We ran r2SCAN meta-GGA on tetragonal Ga2NpSi [P4/mmm] and found that its calculated density is 9.05 g/cm3, its formation energy with respect to competing phases is 82 meV per atom, its atomisation energy per atom is 4.06 eV/atom and its DOS at the Fermi level is 0.51 per eV per atom.

We ran r2SCAN meta-GGA on tetragonal Cl4CuGa [P-42c] and found that its STH binding energy is 0.21 eV and its separation between the STH level and the top of the valence band is 0.54 eV.

When GaAs doped to 10^18.3 cm⁻³ with beryllium, grown at 575 °C in 10^−0.5 bar of hydrogen with the anion chemical potential a fraction 0.5 of the way from the anion-poor to the anion-rich limit, and subsequently annealed at 575 °C is calculated with HSE (33% exact exchange) with PBEsol spin-orbit shift, the acceptor depth is 0.0205 eV.

When triclinic B8Bi2O15 [P-1] is calculated with G0W0 with spin-orbit coupling, the calculated energy gap is 6.17 eV.

When arsenic-doped ZnTe containing 5 mol% MgTe, with a dopant concentration of 10^18 cm⁻³, after growth in 10^−1 bar of hydrogen at 500 °C and anion share 0.25 followed by annealing at 450 °C is calculated with VASP (PBEsol), the log10 hole carrier concentration (cm-3) is 17.84 and the supersaturation in energy terms is -0.511 eV.

We ran r2SCAN meta-GGA on Si: the Si(001) surface with 3 O and 2 Si added, structure 0065e1 and found that its energy referenced to the starting point is -0.18 eV.

When H3C–Si(NH)–Si–OCH3 dimers at +1.5% strain is calculated with Quantum ESPRESSO (PBE, equivalent core), the O 1s CLS is -0.16 eV and the 2p core-level shift (CLS) of the left silicon atom is 0.41 eV.

We ran r2SCAN meta-GGA on triclinic Ag2GeNi3 [P-1] and found that its calculated density is 9.60 g/cm3, its formation energy with respect to competing phases is 116 meV per atom, its atomisation energy per atom is 3.98 eV/atom and its DOS at the Fermi level is 0.47 per eV per atom.

We ran r²SCAN+rVV10 on monoclinic O3Sr2 [C2/m] and found that its calculated density is 4.89 g/cm3, its formation energy with respect to competing phases is 32 meV per atom and its atomisation energy per atom is 4.97 eV/atom.

We ran r2SCAN meta-GGA on a (0001)-oriented surface of hexagonal HgNTi2 [P63/mmc] and found that its surface energy σ is 1.82 J/m^2.

We ran HSE06+D3 on monoclinic HgO7SSe [Pc] and found that its formation energy from the elements is -0.79 eV/atom.

When BOCl [P21/c] is calculated with r²SCAN+D4, the mean atomic volume is 13.5 Å^3/atom.